| formula | symmetry | system | method | remark | calculated smallest valence-to-conduction band gap at the same k-point [eV] | observed |
|---|---|---|---|---|---|---|
| InN | - | - | r²SCAN | doubtful: the gap is so narrow that the bands may be crossed or inverted | 0.070 | band gap = 0.7 eV (300 K, direct) |
| GaN | - | - | PBE+D3 | - | 1.964 | band gap = 3.4 eV (2H) |
| A-type Y2O3 | P-3m1 | pressurized to 10 GPa | GW (G₀W₀@PBE) | - | 6.286 | Y2O3 (Ia-3) at ambient pressure: band gap = 5.6 eV (approximate) |
| GeSi7 | Cm | - | HSE | - | 1.452 | - |
| rhombohedral Mg2TiSiO6 | R3 | pressurized to 3 GPa | GW (G₀W₀@PBE) | - | 5.833 | - |
| cubic Ba2TiSnO6 | Fm-3m | biaxial ε∥ = +2.25%, (110) plane | PW91 | - | 2.389 | - |
| LiCuB2C2 | P-3m1 | - | r²SCAN | - | 1.293 | - |
| monoclinic Si2GeO6 | C2 | biaxial ε∥ = +2.4%, (001) plane | GW (G₀W₀@PBE) | - | 8.144 | - |
| MnSiN2 | Pna21 | - | GGA-PBE | - | 1.673 | - |
| CdZrCSe | P3m1 | -2% uniaxial strain along [0001] | HSE | - | 1.829 | - |
| tetragonal BaTiO3 | P4mm | - | HSE | - | 3.803 | smallest direct gap = 3.13 eV (tetragonal, single crystal, 298 K, from k^2 extrapolation, optical absorption edge) |
| cubic ordered Zn0.25Cd0.75Te | P-43m | - | HSE | - | 1.524 | - |